DFT results

At the HSE level, a neutral Ca vacancy in CaNiCuSi2 (I-4m2) (25-atom cell, from the pure elements) (remark: doubtful: it includes the strain energy of another functional's geometry) shows a formation energy E$_{f}$ of 3.82 eV.
According to r²SCAN, half-Heusler LuPdBi (F-43m, #216) has a theoretical E$_{g}$ of 0.00 eV.
According to optB86b-vdW, a Cu-on-Cd substitution in tetragonal NaCdSb (P4/nmm, #129) (1 out of 8) (remark: doubtful: it includes the strain energy of another functional's geometry) has a substitutional energy of 0.41 eV.
According to rev-vdW-DF2, a neutral Si interstitial in Sc2Pt3CuSi4 (P-4m2) (40-atom cell, from the pure elements) (remark: doubtful: it includes the strain energy of another functional's geometry) has a formation energy E$_{f}$ of 2.32 eV.
According to r2SCAN+D3(BJ), a neutral C monovacancy (site 1 of 6) in trigonal Ta$_{3}$NbV$_{2}$C$_{6}$ (P3m1, #156) (48 atoms per supercell) has an average DOS within approximately ±0.4 eV of the Fermi level of 0.390 states/eV per atom.
At the PBEsol+D3 level, the (100) tetragonal Cs$_{2}$MgI$_{4}$ surface (I4/mmm, #139) (5.8 Å slab) shows a CBM depth below vacuum of 2.13 eV.
According to optB88-vdW, Ru2Pt3 (R-3m) (remark: doubtful: it includes the strain energy of another functional's geometry) has a ΔE$_{f}$ of 0.00 eV/atom.
At the r2SCAN+SOC level, neutral antisite Al on the Ti sublattice in orthorhombic TiMo$_{5}$PtAl (Pmm2, #25) (32 atoms per supercell) shows an average DOS within approximately ±0.4 eV of the Fermi level of 0.828 states/eV per atom.
At the HSE level, a Sr-on-Cs substitution in trigonal CsRb$_{3}$K$_{2}$As$_{2}$ (P3m1, #156) (1 out of 4) shows a theoretical largest gap near E$_{F}$ of 0.359 eV and a theoretical energy of the lowest unoccupied state relative to the highest occupied state of 0.000 eV.
At the PET-MAD-S 1.6 (machine-learned potential) level, a Sn-on-Sb substitution in tetragonal Ba$_{2}$Au$_{4}$Ga$_{3}$Sb (P-4m2, #115) (1 out of 4) shows a substitutional energy of 0.09 eV.
At the GGA-PBEsol level, tetragonal Nb$_{4}$VGa$_{3}$ (I4/mcm, #140) shows an elastic constant C$_{33}$ of 319.1 GPa, an elastic constant C$_{44}$ of 75.05 GPa, a VRH Poisson's ratio of 0.276, a longitudinal wave velocity of the polycrystalline aggregate of 6.102 km s⁻¹, a v$_{t}$ (polycrystal) of 3.396 km s⁻¹ and a Debye temperature from elastic wave velocities of 448.3 K.
At the HSE level, neutral antisite Pd on the Cu sublattice (site 2 of 2) in monoclinic YPd$_{6}$Cu$_{6}$ (C2/m, #12) (26 atoms per supercell) shows an average DOS within approximately ±0.4 eV of the Fermi level of 0.215 states/eV per atom.